Calculated properties

Within r²SCAN+rVV10 on rev-vdW-DF2 geometries, an ordered monolayer of the thiol C4H10S (R-SH → RS* + H*, R = butyl, H* on a surface anion) on bare monoclinic HfO2(-111) (4.58 molecules per nm², 2 per cell) (remark: not checked against measurements; protons moved, so the layer isn't quite the equation's product) is found to have a monolayer formation energy per molecule from the uncoated substrate and the vapor (negative values favorable) of -1.58 eV.

Within BEEF-vdW on rev-vdW-DF2 geometries, an ordered monolayer of the alcohol C4H10O (R-OH → RO* + ½ H2, R = butyl) on pristine Cu(111) (surface density 3.64 molecules per nm², 1 in each cell) (remark: not checked against measurements) is found to have a monolayer formation energy per molecule from the uncoated substrate and the vapor (negative values favorable) of -0.20 eV and a work function Φ of the uncoated substrate of 4.98 eV.

An ordered monolayer of the phosphonic acid C6H7O3P (R-PO(OH)2 → RPO3* + H2, R = phenyl) on bare Ru(0001) (3.97 molecules per nm², 2 per cell) was studied in rev-vdW-DF2 (remark: not checked against measurements), where its monolayer formation energy per molecule from the uncoated substrate and the vapor (negative values favorable) equals -2.32 eV, its reaction energy per unit area relative to the uncoated surface and gas-phase molecules (negative = favorable) equals -9.2 eV/nm² and its work function Φ of the uncoated substrate equals 5.34 eV.

An ordered monolayer of the amine C12H27N (R-NH2 → RNH2*, R = dodecyl) on pristine (0001) face of the α polymorph of Al2O3 (surface density 3.41 molecules per nm², 2 in each cell) was studied in optB88-vdW on rev-vdW-DF2 geometries (remark: not checked against measurements), where its monolayer formation energy per molecule from the uncoated substrate and the vapor (negative values favorable) equals -3.11 eV.

Within r²SCAN+rVV10 on rev-vdW-DF2 geometries, an ordered monolayer of the phosphonic acid C12H11O3P (R-PO(OH)2 → RPO3H* + H*, R = biphenyl-4-yl, H* on a surface anion) on adsorbate-free anatase TiO2(101) (surface density 2.58 molecules per nm², 1 in each cell) (remark: not checked against measurements) is found to have a monolayer formation energy per molecule from the uncoated substrate and the vapor (negative values favorable) of -2.99 eV.

Within r²SCAN+rVV10 on rev-vdW-DF2 geometries, an ordered monolayer of the thiol C11H24S (R-SH → RS* + H*, R = undecyl, H* on a surface anion) on clean (001) surface of monoclinic WO3 (surface density 3.69 molecules per nm², 2 in each cell) (remark: not checked against measurements; protons moved, so the layer isn't quite the equation's product) is found to have a monolayer formation energy per molecule from the uncoated substrate and the vapor (negative values favorable) of -1.84 eV.

An ordered monolayer of the phosphonic acid C12H11O3P (R-PO(OH)2 → RPO3H* + ½ H2, R = biphenyl-4-yl) on bare W(110) (4.72 molecules per nm², 2 per cell) was studied in r²SCAN+rVV10 on rev-vdW-DF2 geometries (remark: not checked against measurements), where its monolayer formation energy per molecule from the uncoated substrate and the vapor (negative values favorable) equals -3.86 eV and its work function Φ of the uncoated substrate equals 5.01 eV.

An ordered monolayer of the alkyne C10H18 (R-C≡CH → RCC* + ½ H2, R = octyl) on pristine Co(0001) (surface density 5.44 molecules per nm², 2 in each cell) was studied in optB88-vdW on rev-vdW-DF2 geometries (remark: not checked against measurements), where its monolayer formation energy per molecule from the uncoated substrate and the vapor (negative values favorable) equals -2.63 eV.

An ordered monolayer of the thiol C12H10S (R-SH → RS* + ½ H2, R = biphenyl-4-yl) on unfunctionalized TiN(100) (surface density 3.74 molecules per nm², 1 in each cell) was studied in BEEF-vdW on rev-vdW-DF2 geometries (remark: not checked against measurements), where its monolayer formation energy per molecule from the uncoated substrate and the vapor (negative values favorable) equals -1.37 eV and its work function Φ of the uncoated substrate equals 3.15 eV.